Computed values

rSCAN run on Mg4CuGa (I422), +2.4% biaxial strain in the (110) plane finished: density of states within about 0.2 eV of the Fermi level = 0.329 states/eV per atom
vdW-DF3-opt2 run on Ru2NiAl2 intermetallic (I4mm, no. 107), uniaxial ε_[001] = +2.4%, ε⊥ = 0 finished: density of states within about 0.2 eV of the Fermi level = 1.154 states/eV per atom
M06-SX run on PdPtGeSi (P4mm, no. 99) finished: density of states within about 0.2 eV of the Fermi level = 0.124 states/eV per atom
hybrid DFT (HSE06) run on WV2SiGe5 (P1, no. 1), -2.4% [010] uniaxial strain finished: density of states within about 0.2 eV of the Fermi level = 0.266 states/eV per atom, energy relative to the unstrained cell = 8.358 meV/atom, uniaxial stress, positive in tension = -7.915 GPa
DFT (PBEsol) run on Cu6ZnGa intermetallic (P-6m2, no. 187) finished: density of states within about 0.2 eV of the Fermi level = 0.317 states/eV per atom
MS-PBEl run on tantalum tungsten sulfide Ta3WS6 (R3, no. 146) finished: density of states within about 0.2 eV of the Fermi level = 0.549 states/eV per atom
LAK run on tetragonal cesium superoxide (remark: doubtful: the average over energy may be far from the value at the Fermi level itself, and can even change the other way) finished: density of states within about 0.2 eV of the Fermi level = 2.275 states/eV per atom
HISS run on LaIrSi2 (Cmcm) finished: density of states within about 0.2 eV of the Fermi level = 0.371 states/eV per atom
DFT (r2SCAN) run on vanadium boride V3B4 (Immm, no. 71), +1.5% shear deformation between [001] and [010] finished: density of states within about 0.2 eV of the Fermi level = 0.386 states/eV per atom, energy relative to the unstrained cell = 1.415 meV/atom, shear stress = 3.569 GPa
PBEsol+SOC run on Co3Pd intermetallic (P6_3/mmc, no. 194), FM ordering finished: density of states within about 0.2 eV of the Fermi level = 0.722 states/eV per atom, largest spin moment on one atom = 1.782 μB, largest orbital moment on one atom, in size = 0.077 μB
DFT-LDA run on titanium nickel silicide TiNiSi4 (F222, no. 22), lattice parameters set to TiNiGe4 values finished: density of states within about 0.2 eV of the Fermi level = 0.561 states/eV per atom
hybrid DFT (HSE06) run on Mg4Pd3Au intermetallic (R-3m, no. 166) finished: density of states within about 0.2 eV of the Fermi level = 0.298 states/eV per atom
DFT-LDA run on Ga2In2N3As (P3m1, no. 156), +1.6% [0001] uniaxial strain finished: density of states within about 0.2 eV of the Fermi level = 0.097 states/eV per atom
hybrid DFT (HSE06) run on rhodium, uniaxial ε_[111] = +2.4%, ε⊥ = 0 finished: density of states within about 0.2 eV of the Fermi level = 0.907 states/eV per atom, mean Fermi velocity = 7.826 10⁵ m/s, energy relative to the unstrained cell = 12.51 meV/atom, uniaxial stress, positive in tension = 12.01 GPa
rev-vdW-DF2 run on BiSbSe4 (C2/m, no. 12) finished: density of states within about 0.2 eV of the Fermi level = 0.429 states/eV per atom
DFT (r2SCAN) run on FeCo3Ni intermetallic (P2_1/m, no. 11), lattice parameters set to FeCo3Pt values finished: density of states within about 0.2 eV of the Fermi level = 0.816 states/eV per atom, spin polarisation near the Fermi level = -71.19 %, largest spin moment on one atom = 3.109 μB